First-principles data

DFT-r2SCAN predicts that LiBa2Mg2Ga5N8 [No. 10] has a shear modulus of 77 GPa and an elastic modulus of 191 GPa. r²SCAN+rVV10 predicts that LiAlGe2As4 [No. 82] has a cell volume per atom of 22.5 Å^3/atom. DFT-r2SCAN predicts that PdAlO2 [No. 166] has a difference in reflectivity between polarization directions at a wavelength of 633 nm of 18 points, a mean imaginary relative permittivity ε″ due to interband transitions in the 800–2500 nm range of 3.9, a volume-normalized absorption cross-section of a small spherical particle in water, averaged over λ = 700–1350 nm of 11.9 μm² per μm³ and a volume-normalized absorption cross-section of a small spherical particle in water, averaged over λ = 400–700 nm of 30.8 μm² per μm³. a learned potential, on a structure that the potential relaxed and DFT didn't predicts that Ca2Sc4SiS5 [P2/m] has a volume after relaxation with a machine-learning interatomic potential instead of DFT of 19.47 Å^3/atom, a MLIP formation energy (MLIP-relaxed structure, no DFT relaxation) of -1.977 eV atom⁻¹ and a ML-potential decomposition energy (negative if stable, structure relaxed by the potential and not by DFT) of 31 meV/atom.